formula	system	theory	remark	result
vacuum-separated ZrO2 (010) slab containing 6 cation planes and constructed from the non-centrosymmetric orthorhombic structure (space group Pca2_1)	top and bottom surfaces each with 1 adsorbed HF per 27 Å² cell, polar direction c	HSE06 on r2SCAN+rVV10 geometries	not checked against measurements; the bare film is only metastable	adsorption energy per HF relative to the bare film (negative if favorable) -2.177 eV
unsupported 6-cation-layer Hf0.5Zr0.5O2 (110) slab cleaved from the tetragonal P42/nmc phase	indexing cell: 3.6 × 3.6 × 5.2 Å, cation order: alternating Hf/Zr planes, H2O coverage: 4 per 26 Å² cell on each face	HSE06 on r2SCAN+rVV10 geometries	the same calculation in r2SCAN+rVV10 missed its lab check; the bare film is only metastable	adsorption energy per H2O relative to the bare film (negative if favorable) -1.065 eV
vacuum-separated HfO2 (011) slab containing 8 cation planes and constructed from the non-centrosymmetric orthorhombic structure (space group Pca2_1)	polar c axis, 3 O adsorbed as peroxide per 37 Å² cell on each surface	LDA on r2SCAN+rVV10 geometries	not checked against measurements; includes the effect of the field from its faces' net charge; the bare film is only metastable	chemisorption energy per O from O2 as a peroxo species on the bare film (negative when favoured) 0.053 eV